- NH2-terminated α-cristobalite SiO2(101) (4.9 NH2/nm²), band of the symmetric C-H stretch of CH3 bonded to N (2 modes per cell) at the reacting site after the step N-H* + Hf(NEtMe)4 → N-Hf(NEtMe)3* + HNEtMe, 1.6 nm² cell: rev-vdW-DF2 (remark: not checked against measurements; one of several forms of this termination; the product may have lower forms) infrared intensity (per cell, field normal to the surface) 130 km/mol
- SiCl4 adsorption complex on hydroxylated wz-ZnO(10-10) (3.0 terminal OH/nm², 3.0 bridging OH/nm², 3.0 H2O/nm²), coverage 0.75 per nm², intact: RPA@PBEsol//r2SCAN+rVV10 (remark: not checked against measurements; partly dissociated, with a bond stretched by over 18%; at best metastable, as a reacted form is lower in r2SCAN+rVV10; a bond of the surface opens) adsorption energy (negative if bound) -0.27 eV
- platinum triiodide in No. 15: RPBE//rev-vdW-DF2 (remark: on a k-mesh that can miss the band edges) theoretical band gap 0.37 eV
- 3-hexyne adsorbed on amorphous Al2O3 with 7.2 OH per nm², coverage 0.45 per nm², intact: r2SCAN+rVV10 (remark: one small patch, and a learned potential made the glass; the surface is metastable, as it has a lower form; a bond of the surface opens) deformation energy of the surface 0.17 eV, deformation energy of the adsorbate 0.01 eV, interaction energy of the deformed adsorbate and surface -1.05 eV, nonlocal dispersion term of the adsorption energy -0.40 eV
- rutile tin dioxide in No. 136, complex formed by a hydrogen interstitial and a nitrogen dopant on an oxygen site, charge +1, spin 1/2, about Cs symmetry, nucleus: O with 3 Sn at 2.07 to 2.09 Å and 1 H at 2.32 Å, 2.92 Å from the atom with the most spin, mean of 2 alike: r2SCAN on HSE06 geometries (remark: a lower, rearranged state exists) quadrupole coupling eQVzz/h of ¹⁷O 6.17 MHz, net spin on the atom (in its Voronoi cell) 0.016 electrons
- single-layer MoSe2 on CaC sites between a lower WSe2 layer on AbA sites and an upper WSe2 layer on AcA sites, sites lettered from the bottom, anions in capitals, strained to a common lattice: rev-vdW-DF2 (remark: not checked against measurements) lattice constant 3.297 Å, interlayer binding energy (per interface) 22.76 meV/Å², electrostatic potential step (vacuum above minus below) 53.1 mV, out-of-plane 2D polarization (positive upward) 0.470 pC/m
- interstitial N in a stack of orthorhombic Hf0.5Zr0.5O2 between W(001) electrodes with 6.0 more O per nm², in the electrode's outer plane at interface 1, 7.5×10¹³ per cm²: DFT-r2SCAN (remark: one site in one model; only its sign was checked against measurements) shift of the electron barrier (positive if the effective work function rises) 0.01 eV
- surface reaction TaBr5(ads) + AlCl2(ads) → TaBr4(ads) + AlBrCl2(ads) on Al-terminated Al3Ta(110): harmonic transition-state theory on rev-vdW-DF2 (remark: this method missed its lab check on barriers; further bonds break past the saddle) log10 of the forward rate constant in s⁻¹ (200 °C, per site at unit coverages) 12.4, log10 of the forward rate constant in s⁻¹ (300 °C, per site at unit coverages) 12.4, log10 of the forward rate constant in s⁻¹ (400 °C, per site at unit coverages) 12.4, log10 of the backward rate constant in s⁻¹ (300 °C, per site at unit coverages) -1.1
- Σ11 (441)/(-2-25)[1-10] asymmetric tilt grain boundary in CsCl-type RhAl: DFT-PBEsol (remark: not checked against measurements) grain boundary energy 1.564 J/m²
- c-silicon, tellurium-vacancy complex, charge -1, spin 1/2, about Cs symmetry, nucleus: Si with 3 Si at 2.35 to 2.36 Å and 1 Te at 2.62 Å, 4.52 Å from the atom with the most spin, mean of 2 alike: DD-PBE0 on HSE06 geometries net spin on the atom (in its Voronoi cell) 0.022 electrons
- Si substituting for S in free-standing monolayer 1T-HfS2: r2SCAN+rVV10 (remark: a further charge may be stable) most stable charge with Fermi level in mid gap 2 e
- HF-promoted Si–N hydrolysis of the silicon nitride model cluster Si(OH)3-N(SiH3)2 in water, 3 further explicit waters, etchant at 1 mol/L, associative path: ωB97M-V/C-PCM//B3LYP-D4 (remark: this method missed its lab check; the change with temperature is unreliable; ωB97M-V's Si-N barriers are far below those from measured etch rates) log10 of the Eyring rate per bond in s⁻¹ (80 °C, 1 mol/L of etchant) -0.8
- adsorbed SiBrCl on Si-terminated TaSi2(10-12): rev-vdW-DF2 net Bader charge on the adsorbate -0.20 e, work function change on adsorption (one adsorbate per 1.53 nm²) 0.23 eV, highest harmonic wavenumber of the adsorbate 505 cm-1
- zinc-blende GaAs in F-43m, vacancy of As, net spin 0 μB at charge +3 and 1 μB at charge +2: DD-r2SCAN + one-dimensional multiphonon theory with HSE06 coupling (remark: one charge is never the lowest (negative U); depends on where the coupling is taken; such values missed their lab check badly, and real capture can be far faster) direct multiphonon capture cross-section at 300 K (hole capture at charge +2) 8.1e-19 cm²
- gaseous Ti(OEt)4, name: tetraethoxotitanium: ωB97M-V//ωB97X-D3(BJ) Ti 3d share of the extra electron's orbital in the relaxed anion 81 %, O 2p share of the extra electron's orbital in the relaxed anion 8 %, share of the extra electron's orbital in the relaxed anion that lies outside the free atoms' occupied shells 8 %, root-mean-square radius of the extra electron's orbital in the relaxed anion 1.2 Å
- 3C-SiC crystal (F-43m) with 3.0×10²¹ tellurium atoms per cubic centimeter incorporated on 6.25% of its carbon sites, periodic array of neutral dopants, at the undoped r2SCAN lattice, no spin-orbit coupling: DFT-r2SCAN (remark: not checked against measurements) dopant scattering potential for electrons (rms matrix element times cell volume, between states 1.44 Å⁻¹ apart and 0.00 eV from the band edge) 180 eV Å³
- an extra Ru atom in amorphous Y2Si2O7, charge +1, Fermi level at mid-gap, mean over cells' lowest sites: DD-PBE0 on r2SCAN geometries (remark: not checked against measurements; a learned potential made the glass) solution energy (against a free Ru atom) -2.60 eV
- RhO(CH2CHCH2)/Rh(211): RPBE//rev-vdW-DF2 (remark: the same calculation in rev-vdW-DF2 missed its lab check) formation energy (against Rh(s), CH4(g), H2O(g) and H2(g)) 3.61 eV
- gas-phase dissociation RhCp(CO)(OH2)⁻ (in loosely held pieces) → RhCp(OH2)⁻ (as loosely held pieces) + CO: ωB97M-V//ωB97X-D3(BJ) (remark: not checked against measurements) dissociation energy at 0 K 2.71 eV
- otherwise H-covered 4H-SiC(0001) with bilayer steps, reaction SiH4(g) → SiH3* + H* (dissociative adsorption; SiH3 goes to the C atom and H to the Si atom) at an atom of a step's edge and the lower terrace's nearest (bare C and bare Si), 2.62 nm² cell: rev-vdW-DF2//r2SCAN+rVV10 (remark: not checked against measurements) adsorption energy before reaction (negative if bound) -0.23 eV, reaction energy (from the separated reactants to the product) -3.24 eV
- amorphous In-Zn-O with In:Zn = 5:1, O atom (bonded to 3 In and 1 Zn; 3.96 Å from the defect) at an O vacancy (charge +2; the missing O was bonded to 4 In; nearest metals In at 2.1 Å, In at 2.2 Å, In at 2.4 Å, In at 2.8 Å and In at 3.6 Å): HSE06 on r2SCAN geometries (remark: such values missed their lab check; a learned potential made the glass) quadrupole coupling C_Q of ¹⁷O -1.05 MHz
- bare platinum(111), reaction Hf(NMe2)4 → C8H23HfN4* + H* (by C-H scission; Hf(NMe2)4 = tetrakis(dimethylamido)hafnium) at a full inhibitor layer of aniline (bound by aniline → aniline*; 1.8 per nm²), 1.67 nm² cell: r2SCAN+rVV10 Bader charge of the reacting C atom at the transition state 0.55 e, Bader charge of the reacting H atom at the transition state -0.03 e
- Al/Nb co-substituted HfO2 (monoclinic, P21/c) with cation fractions of 12.5% and 12.5%, respectively, stress-free, one quasi-random Hf24Al4Nb4O64 cell: r2SCAN+rVV10 (remark: not checked against measurements) mean optical permittivity 4.68
- gas-phase dissociative ionization e⁻ + GeMe2(iPr) → GeMe2 + iPr⁺ + 2 e⁻: B2GP-PLYP-D3(BJ)//ωB97X-D3(BJ) (remark: not checked against measurements; a structure keeps a stray imaginary mode) thermochemical threshold energy at 0 K 9.13 eV